Calculated properties

crystal; space group; case; method; remark; result
Sc2Ni2Si; Immm; under biaxial strain of -1.5% in the (001) plane; HSE06; -; lowest optical phonon at the zone centre (negative if imaginary) 165.3 cm⁻¹
Mg4PtZnGe2; P-6m2; -; HSE06; -; lowest optical phonon at the zone centre (negative if imaginary) -50.79 cm⁻¹
Mg2Cd3S3Se2; R3m; -3% biaxial strain in the (0001) plane; r²SCAN; -; lowest optical phonon at the zone centre (negative if imaginary) 24.06 cm⁻¹
Pb3HgSTe3; R3m; -; r²SCAN; -; lowest optical phonon at the zone centre (negative if imaginary) 12.56 cm⁻¹
Ti6PdPt; Pm-3; under biaxial strain of +0.75% in the (110) plane; EAM (force field); -; lowest optical phonon at the zone centre (negative if imaginary) 73.92 cm⁻¹
Zr5Ir; Cmmm; constrained to the Nb5Ir lattice; r²SCAN; -; lowest optical phonon at the zone centre (negative if imaginary) 127.8 cm⁻¹
Cd2HgZnTe4; P-4m2; -; r²SCAN; -; "lowest optical phonon at the zone centre (negative if imaginary) 20.50 cm⁻¹; lattice thermal conductivity across the c axis at 300 K 1.742 W/(m K)"
Sn3S2Se2Te2; P3m1; -; rVV10; -; lowest optical phonon at the zone centre (negative if imaginary) 18.13 cm⁻¹
Lu3YO; Pm-3m; at a pressure of 0.5 GPa; HSE06; -; lowest optical phonon at the zone centre (negative if imaginary) 84.43 cm⁻¹
Zr4AgGa; I422; -0.8% [100] uniaxial strain; PBEsol; -; lowest optical phonon at the zone centre (negative if imaginary) 95.48 cm⁻¹
CsRhSe2; P-3m1; -; r²SCAN; -; "lowest optical phonon at the zone centre (negative if imaginary) 54.90 cm⁻¹; mean lattice thermal conductivity at 300 K 5.062 W/(m K); lattice thermal conductivity across the c axis at 300 K 6.367 W/(m K); lattice thermal conductivity along the c axis at 300 K 2.452 W/(m K); mean lattice thermal conductivity at 300 K with a single isotope of each element 5.149 W/(m K)"
NaCuF2; P63/mmc; -; PET-MAD-S 1.6 (machine-learned potential); -; lowest optical phonon at the zone centre (negative if imaginary) -78.37 cm⁻¹
ZrWS3Te; P3m1; -; vdW-DF2; -; lowest optical phonon at the zone centre (negative if imaginary) 14.92 cm⁻¹
Sr2ZnO3; Imm2; -; PBEsol; -; "lowest optical phonon at the zone centre (negative if imaginary) 109.0 cm⁻¹; mean electronic relative permittivity 4.540; mean lattice thermal conductivity at 300 K 4.740 W/(m K); mean lattice thermal conductivity at 300 K with a single isotope of each element 4.763 W/(m K); long-wavelength refractive index (mean over directions) 2.131"
InB4NP4; R3m; -; r²SCAN; -; lowest optical phonon at the zone centre (negative if imaginary) 86.24 cm⁻¹
CdBe7S5Se3; P3m1; -; PBEsol; -; "lowest optical phonon at the zone centre (negative if imaginary) 38.08 cm⁻¹; mean electronic relative permittivity 5.867; long-wavelength refractive index (mean over directions) 2.422; birefringence (extraordinary less ordinary index) 0.059"
cubic BP; -; -2.4% [001] uniaxial strain; GFN1-xTB (tight binding); -; lowest optical phonon at the zone centre (negative if imaginary) 793.0 cm⁻¹
BaMnAs; P4/nmm; -; HSE06+D3(BJ); doubtful: it relaxed to a cell whose proportions differ from the given one's by over 8%; lowest optical phonon at the zone centre (negative if imaginary) 62.39 cm⁻¹
W3MoS3Se5; P3m1; under biaxial strain of +2% in the (0001) plane, other dimensions fixed; rVV10; -; lowest optical phonon at the zone centre (negative if imaginary) 13.97 cm⁻¹
GaAl4Sb5; I-4; -; PET-MAD-S 1.6 (machine-learned potential); -; "lowest optical phonon at the zone centre (negative if imaginary) 70.63 cm⁻¹; mean lattice thermal conductivity at 300 K 32.19 W/(m K); lattice thermal conductivity across the c axis at 300 K 32.69 W/(m K); lattice thermal conductivity along the c axis at 300 K 31.18 W/(m K); mean lattice thermal conductivity at 300 K with a single isotope of each element 32.73 W/(m K)"
TaVAu6; Cmmm; -; r²SCAN; -; lowest optical phonon at the zone centre (negative if imaginary) 46.91 cm⁻¹
MoGe2C3; P3m1; -; PBEsol; -; lowest optical phonon at the zone centre (negative if imaginary) 92.94 cm⁻¹
Ag2AsS3; Imm2; -; PBEsol; -; lowest optical phonon at the zone centre (negative if imaginary) 38.52 cm⁻¹
Cu3Ga; Pm-3m; -; r²SCAN; -; lowest optical phonon at the zone centre (negative if imaginary) 156.5 cm⁻¹